DFT results

orthorhombic Y$_2$ZnAl [Amm2], Sn$_{\mathrm{Zn}}$, 1 in 6 by HSE06 → substitution energy E$_{sub}$ -1.0 eV
Ba3ZrRu2O9 [P63/mmc], Cr substituting for Ru, 1 in 4 by PBEsol (remark: doubtful) → substitution energy E$_{sub}$ -2.9 eV
monoclinic MgGeNb$_2$O$_8$ [Cm], neutral Va$_{\mathrm{Nb}}$ (site 1 of 2), 36-atom cell by PBEsol → average outward displacement of the defect's nearest neighbors 0.145 Å, max. displacement of host atoms 0.527 Å
Ca2LuSbO6 [R-3], (11-20) surface, 5.7 Å film by optPBE-vdW (remark: doubtful: it includes the strain energy of another functional's geometry) → γ$_{surf}$ 1.3 J/m^2
ZrSeTe, neutral Va$_{\mathrm{Te}}$ in a sheet, 36-atom cell by PBEsol → E$_{vac}$ − E$_F$ 4.9 eV
CaZnIn$_4$, (110) surface slab, about 13 Å thick (on the ordered crystal's own axes) by HSE06 → E$_{vac}$ − E$_F$ 3.6 eV
tetragonal Ir$_2$CoZn [P4mm], (110) surface, 5.7 Å film by HSEsol → density of states N(E) averaged over approximately E$_F$ ± 0.2 eV 0.339 states/eV per atom, spin polarisation near the Fermi level 22.68 %, largest on-site spin moment 2.079 μ_B
monoclinic BaV$_2$O$_6$ [C2/m], P$_{\mathrm{O}}$ (site 2 of 3), 1 in 36 by PBEsol → average of the 3 shortest interatomic distances from the doping site 2.531 Å, per-atom volume change ΔV/V$_0$ -0.315 %
Au4CuSn3 [P-6m2], neutral Cu-on-Sn antisite (site 1 of 2), 32-atom cell, from the pure elements by r2SCAN+SOC (remark: doubtful: it includes the strain energy of another functional's geometry) → E$_f$ 1.0 eV
tetragonal SrCaAg [I4mm], (100) surface, 9.5 Å film by PBEsol+D3(BJ) → E$_{vac}$ − E$_F$ 3.1 eV
monoclinic Sr$_2$CuP$_2$O$_8$ [C2/m], (001) surface, 6.3 Å film by PBEsol (remark: not the ground state) → largest on-site spin moment 0.613 μ_B
rhombohedral Sr$_4$IrO$_6$ [R-3c], Te$_{\mathrm{Ir}}$, 1 in 4 by r2SCAN → M$_{tot}$ per cell 1 μ_B, largest on-site spin moment 0.307 μ_B